Simulation summary

When the gas-phase dissociative electron attachment e⁻ + SiH3(iPr) → SiH2(iPr)⁻ + H is calculated with PBE0-D3(BJ)//ωB97X-D3(BJ) (remark: not checked against measurements), the thermochemical threshold energy at 0 K is 2.58 eV. We ran r2SCAN-D4//ωB97X-D3(BJ) on the gas-phase ion-pair formation e⁻ + ZrCl3(SMe) → ZrCl3⁺ + SMe⁻ + e⁻ (remark: not checked against measurements) and found that its thermochemical threshold energy at 0 K is 9.62 eV. We ran B2GP-PLYP-D3(BJ)//ωB97X-D3(BJ) on the gas-phase dissociative ionization e⁻ + Et2S2 → CH3CH2SSCH2⁺ (rearranged) + CH3 + 2 e⁻ (parent molecule: diethyl disulfide) (remark: not checked against measurements) and found that its thermochemical threshold energy at 0 K is 10.16 eV. We ran PBE0-D3(BJ)//ωB97X-D3(BJ) on the gas-phase dissociative ionization e⁻ + Mo(NtBu)2Cl → Mo(NtBu)2 + Cl⁺ + 2 e⁻ (remark: not checked against measurements; a ground state's spin is unsure) and found that its thermochemical threshold energy at 0 K is 17.72 eV. When the gas-phase dissociative electron attachment e⁻ + CuCp(SMe2) → CuCp⁻ + Me2S is calculated with B2GP-PLYP-D3(BJ)//ωB97X-D3(BJ) (remark: not checked against measurements; a structure keeps a stray imaginary mode), the thermochemical threshold energy at 0 K is 0.95 eV. We ran ωB97M-V//ωB97X-D3(BJ) on the gas-phase dissociative ionization e⁻ + ZnMeBr → ZnBr + CH3⁺ + 2 e⁻ (remark: not checked against measurements) and found that its thermochemical threshold energy at 0 K is 12.90 eV. We ran PBE0-D3(BJ)//ωB97X-D3(BJ) on the dissociative (e,2e) reaction of gas-phase CoI2 leading to neutral CoI and the I⁺ ion (remark: not checked against measurements; includes a large, rough spin-orbit shift) and found that its thermochemical threshold energy at 0 K is 13.36 eV. We ran ωB97M-V//ωB97X-D3(BJ) on the gas-phase dissociative electron attachment e⁻ + SiCl3(OMe) → SiCl2(OMe) + Cl⁻ (remark: not checked against measurements) and found that its thermochemical threshold energy at 0 K is 1.31 eV. We ran r2SCAN-D4//ωB97X-D3(BJ) on the gas-phase dissociative ionization e⁻ + Si(tBu)F2 → Si(tBu)F⁺ + F + 2 e⁻ (remark: not checked against measurements) and found that its thermochemical threshold energy at 0 K is 13.26 eV. When dissociative electron attachment to gas-phase RuOF4 yielding O⁻ and RuF4 is calculated with CCSD(T)//ωB97X-D3(BJ) (remark: not checked against measurements; some of this molecule's thresholds have a large triples correction), the thermochemical threshold energy at 0 K is 2.14 eV. When the gas-phase DEA reaction e⁻ + PBr → P⁻ + Br is calculated with PBE0-D3(BJ)//ωB97X-D3(BJ) (remark: not checked against measurements), the thermochemical threshold energy at 0 K is 2.14 eV. We ran CCSD(T)//ωB97X-D3(BJ) on the gas-phase dissociative electron attachment e⁻ + InMe(OAc) → In(OAc)⁻ + CH3 (remark: not checked against measurements) and found that its thermochemical threshold energy at 0 K is 0.49 eV. When the gas-phase ion-pair formation e⁻ + Ir(allyl)2 → Ir(allyl)⁺ + allyl⁻ + e⁻ is calculated with r2SCAN-D4//ωB97X-D3(BJ) (remark: not checked against measurements), the thermochemical threshold energy at 0 K is 10.29 eV. When the gas-phase ion-pair formation e⁻ + SiHF3 → SiHF2⁺ + F⁻ + e⁻ is calculated with B2GP-PLYP-D3(BJ)//ωB97X-D3(BJ) (remark: not checked against measurements), the thermochemical threshold energy at 0 K is 11.94 eV. We ran r2SCAN-D4//ωB97X-D3(BJ) on the gas-phase dissociative electron attachment e⁻ + Ru(OAc)2 → Ru(OAc)⁻ + OAc (remark: not checked against measurements) and found that its thermochemical threshold energy at 0 K is 3.34 eV. When the gas-phase dissociative ionization e⁻ + MoCpCl2 → MoCl2⁺ + Cp + 2 e⁻ is calculated with B2GP-PLYP-D3(BJ)//ωB97X-D3(BJ) (remark: not checked against measurements), the thermochemical threshold energy at 0 K is 12.52 eV. When the gas-phase ion-pair formation e⁻ + 2-C4F8 → CF3CFCCF3⁺ (rearranged) + F⁻ + e⁻ (parent molecule: (E)-octafluoro-2-butene) is calculated with B2GP-PLYP-D3(BJ)//ωB97X-D3(BJ) (remark: not checked against measurements), the thermochemical threshold energy at 0 K is 9.81 eV. We ran ωB97M-V//ωB97X-D3(BJ) on the gas-phase dissociative ionization e⁻ + GaMe3(AsH3) → GaMe3 + AsH3⁺ + 2 e⁻ (remark: not checked against measurements) and found that its thermochemical threshold energy at 0 K is 9.91 eV. When the gas-phase ion-pair dissociation e⁻ + WCl3 → WCl2⁺ + Cl⁻ + e⁻ is calculated with r2SCAN-D4//ωB97X-D3(BJ) (remark: not checked against measurements), the thermochemical threshold energy at 0 K is 8.87 eV. We ran CCSD(T)//ωB97X-D3(BJ) on the gas-phase dissociative electron attachment e⁻ + AlCl2(OEt) → AlCl2 + OEt⁻ (remark: not checked against measurements) and found that its thermochemical threshold energy at 0 K is 3.28 eV. When the EI fragmentation BH2(NH2) + e⁻ → [NH2]⁺ + BH2 + 2e⁻ (gas phase) is calculated with ωB97M-V//ωB97X-D3(BJ) (remark: not checked against measurements), the thermochemical threshold energy at 0 K is 17.22 eV. We ran PBE0-D3(BJ)//ωB97X-D3(BJ) on the gas-phase dissociative electron attachment e⁻ + SiH3(OiPr) → SiH2(OiPr)⁻ + H (remark: not checked against measurements) and found that its thermochemical threshold energy at 0 K is 2.50 eV. When dissociative ionization of gaseous NbO by electron impact to form Nb⁺ + O + 2 e⁻ is calculated with ωB97M-V//ωB97X-D3(BJ) (remark: not checked against measurements; unsure, as CCSD(T) disagrees; an atom's spin-orbit lowering may be too small), the thermochemical threshold energy at 0 K is 13.96 eV. When the dissociative (e,2e) reaction of gas-phase SbH2 leading to neutral SbH and the H⁺ ion is calculated with B2GP-PLYP-D3(BJ)//ωB97X-D3(BJ) (remark: not checked against measurements), the thermochemical threshold energy at 0 K is 16.11 eV. We ran B2GP-PLYP-D3(BJ)//ωB97X-D3(BJ) on the gas-phase dissociative ionization e⁻ + ZnEt(NH2) → Zn(NH2)⁺ + C2H5 + 2 e⁻ (remark: not checked against measurements) and found that its thermochemical threshold energy at 0 K is 10.88 eV. When ZnCl⁻ formation from gaseous Zn(SiCl3)Cl by electron-induced dipolar dissociation with loss of SiCl3⁺ is calculated with r2SCAN-D4//ωB97X-D3(BJ) (remark: not checked against measurements), the thermochemical threshold energy at 0 K is 8.81 eV. When the gas-phase dissociative electron attachment e⁻ + BCl2(acac) → BCl2 + acac⁻ (acac: acetylacetonato) is calculated with r2SCAN-D4//ωB97X-D3(BJ) (remark: not checked against measurements), the thermochemical threshold energy at 0 K is 2.78 eV. We ran ωB97M-V//ωB97X-D3(BJ) on the gas-phase dissociative electron attachment e⁻ + MoClBr → MoCl⁻ + Br (remark: not checked against measurements; a ground state's spin is unsure) and found that its thermochemical threshold energy at 0 K is 2.14 eV. We ran B2GP-PLYP-D3(BJ)//ωB97X-D3(BJ) on the gas-phase dissociative ionization e⁻ + Ga(hfac) → Ga⁺ + hfac + 2 e⁻ (hfac: hexafluoroacetylacetonato) (remark: not checked against measurements) and found that its thermochemical threshold energy at 0 K is 10.78 eV. We ran r2SCAN-D4//ωB97X-D3(BJ) on the gas-phase dissociative ionization e⁻ + SiH3(iPr) → SiH2(iPr)⁺ + H + 2 e⁻ (remark: not checked against measurements) and found that its thermochemical threshold energy at 0 K is 10.77 eV. When the gas-phase dissociative ionization e⁻ + SiH2Et → SiHEt + H⁺ + 2 e⁻ is calculated with B2GP-PLYP-D3(BJ)//ωB97X-D3(BJ) (remark: not checked against measurements), the thermochemical threshold energy at 0 K is 16.51 eV. We ran r2SCAN-D4//ωB97X-D3(BJ) on the gas-phase dissociative ionization e⁻ + ZrCpH3 → ZrH3 + Cp⁺ + 2 e⁻ (remark: not checked against measurements) and found that its thermochemical threshold energy at 0 K is 12.70 eV.